{"formula": "Na₁₀AsPO₈Te₂", "sg": "P-4m2", "xc": "HISS", "remark": "doubtful: it includes the strain energy of another functional's geometry", "energy of mixing ΔE_mix (reference states: Na₅PO₄Te and Na₅AsO₄Te, both in space group P4/nmm) [meV per atom]": 0.693}